{"formula": "indium(III) arsenide", "case": "calcium dopant on an indium site (Ca_In)", "xc": "r2SCAN+rVV10 with HSE06 band edges", "remark": "this method missed its lab check", "highest stable charge [e]": 0.00, "lowest stable charge [e]": -1}
{"formula": "fluorite calcium difluoride", "case": "phosphorus dopant on a fluorine site (P_F)", "xc": "r2SCAN with HSE06 band edges", "remark": "the carriers may be the host's own; a charge may not be stable", "highest stable charge [e]": 6}
{"formula": "bixbyite indium sesquioxide", "sg": "Ia-3, cubic", "case": "interstitial copper atom (Cu_i)", "xc": "DD-RSH-CAM", "remark": "a lower state may be missing; the carriers may be the host's own; a charge may not be stable; this method missed its lab check", "highest stable charge [e]": 3}
{"formula": "ferroelectric lithium metatantalate", "case": "tin dopant on a tantalum site (Sn_Ta)", "xc": "HSE06", "remark": "not checked against measurements", "highest stable charge [e]": 3, "lowest stable charge [e]": -1}
{"formula": "germanium", "case": "substitutional iodine (I_Ge)", "xc": "DD-RSH-CAM", "remark": "a charge may not be stable; this method missed its lab check", "highest stable charge [e]": 2}
{"formula": "ordered Hf0.5Zr0.5O2", "sg": "P2_1, monoclinic", "case": "yttrium dopant on a zirconium site (Y_Zr), alloy with an ordered atomic arrangement", "xc": "r2SCAN with HSE06 band edges", "remark": "the carriers may be the host's own; a charge may not be stable; this method missed its lab check", "highest stable charge [e]": 1}
{"formula": "MgAl2O4 spinel", "sg": "Fd-3m", "case": "Be on Al's site", "xc": "r2SCAN with HSE06 band edges", "remark": "a further charge may be stable; this method missed its lab check", "highest stable charge [e]": 0.00, "lowest stable charge [e]": -1}
{"formula": "4H-SiC", "sg": "P63mc", "case": "interstitial Mo", "xc": "HSE06", "remark": "a lower state may be missing; this method missed its lab check", "highest stable charge [e]": 3, "lowest stable charge [e]": 0.00}
{"formula": "indium(III) nitride", "case": "interstitial carbon atom (C_i)", "xc": "HSE06", "remark": "a further charge may be stable; a lower state may be missing; this method missed its lab check", "highest stable charge [e]": 4, "lowest stable charge [e]": 0.00}
{"formula": "zinc(II) oxide", "case": "manganese dopant on a zinc site (Mn_Zn)", "xc": "r2SCAN with HSE06 band edges", "remark": "a charge may not be stable; this method missed its lab check", "highest stable charge [e]": 3}
{"formula": "β-Ga2O3", "sg": "C2/m", "case": "Sr on Ga's site, on the 4i site with 6 O neighbours at a mean 2.00 Å", "xc": "DD-RSH-CAM", "remark": "a lower state may be missing; the carriers may be the host's own; a charge may not be stable; a further charge may be stable; this method missed its lab check", "highest stable charge [e]": 1}
{"formula": "2H-tungsten(IV) selenide", "case": "interstitial tantalum atom (Ta_i)", "xc": "r2SCAN+rVV10 with HSE06 band edges", "remark": "a lower state may be missing; a charge may not be stable; a further charge may be stable", "highest stable charge [e]": 3, "lowest stable charge [e]": -2}